{"formula": "AlNiPdTi", "sg": "P-6m2, No. 187", "xc": "PET-OMat-S (machine-learned potential)", "elastic modulus C44 [GPa]": 34.38, "Poisson's ratio (Voigt–Reuss–Hill average)": 0.348, "v_L (polycrystal) [km s⁻¹]": 5.640, "transverse wave speed c_T in a polycrystalline solid [km s⁻¹]": 2.721, "elastic Debye temperature θ_D [K]": 371.5}
{"formula": "BiTi2As", "sg": "R-3m, No. 166", "xc": "r2SCAN", "bulk modulus B_0 [GPa]": 99}
{"formula": "Zn2CoMn", "sg": "I4/mmm, No. 139", "case": "at 6 GPa", "xc": "PET-OMat-S (machine-learned potential)", "average volume per atom [Å3/atom]": 12.4}
{"formula": "CuAu-ordered GaInP2", "sg": "P-4m2, No. 115", "lab value": "Ga0.5In0.5P (alloy, F-43m): band gap = 1.9 eV (298 K, direct, random alloy (disordered Ga/In))", "xc": "PBE0@PBE", "calculated smallest valence-to-conduction band gap at the same k-point [eV]": 2.305}
{"formula": "GeSeTe", "sg": "Immm, No. 71", "xc": "rVV10", "DOS within ~0.2 eV of E_F [states/eV per atom]": 0.341, "isotropic shear modulus μ (Hill approximation) [GPa]": 6.39, "E_VRH [GPa]": 17.88, "Poisson's ratio (Voigt–Reuss–Hill average)": 0.398}
{"formula": "Ta2CuSb3", "sg": "P-4m2, No. 115", "xc": "HSE06", "elastic modulus C33 [GPa]": 267.4, "elastic modulus C44 [GPa]": 90.58, "Poisson's ratio (Voigt–Reuss–Hill average)": 0.252, "v_L (polycrystal) [km s⁻¹]": 4.720, "transverse wave speed c_T in a polycrystalline solid [km s⁻¹]": 2.716, "elastic Debye temperature θ_D [K]": 333.5}
{"formula": "WMnSrO6", "sg": "P312, No. 149", "xc": "GW (G₀W₀@HSE06)", "calculated band gap E_g [eV]": 4.35}
{"formula": "Al2B2N3As", "sg": "R3m, No. 160", "xc": "PBEsol", "formation energy [eV per atom]": -0.73}
{"formula": "As2Se3", "case": "two-dimensional (2D) nanosheet", "xc": "PBEsol", "calculated smallest valence-to-conduction band gap at the same k-point [eV]": 0.855}
{"formula": "ZrBaO3", "sg": "P21/m, No. 11", "xc": "GLLB-SC", "conduction-band effective mass [m0]": 0.60}
{"formula": "C28H10F8Te4", "sg": "P21/c", "xc": "rVV10", "lowest zone-centre optic mode frequency (negative when imaginary) [cm⁻¹]": 12.46}
{"formula": "Eu4Sb2O", "sg": "I4/mmm, No. 139", "case": "+2.4% biaxial strain in the (001) plane", "xc": "PBEsol", "remark": "doubtful: the average over energy may be far from the value at the Fermi level itself, and can even change the other way", "DOS within ~0.2 eV of E_F [states/eV per atom]": 1.040}
{"formula": "Hf2VSeS5", "sg": "Cm, No. 8", "case": "at 2 GPa", "xc": "PBEsol", "DOS within ~0.2 eV of E_F [states/eV per atom]": 0.470, "spin polarization around the Fermi energy [%]": 91.99, "largest on-site spin moment [μ_B]": 1.408}
{"formula": "Hf2S3Te", "sg": "C2/m, No. 12", "xc": "r2SCAN+D3(BJ)", "lattice parameter along the a axis [angstrom]": 25.25, "lattice constant b [angstrom]": 3.705, "lattice constant c [angstrom]": 6.392, "calculated density [g/cc]": 6.584, "avg. NN distance r_NN [angstrom]": 2.585, "∠(a, c) of the conventional cell [°]": 101.5}
{"formula": "Ir7Hf", "sg": "Fm-3m, No. 225", "xc": "r2SCAN", "calculated band gap E_g [eV]": 0.00}
{"formula": "TcTlCsFCl5", "sg": "Imm2, No. 44", "xc": "HISS", "remark": "doubtful: the run may have ended in a false, metastable or unconverged electronic or spin state", "DOS within ~0.4 eV of E_F [states/eV per atom]": 0.304}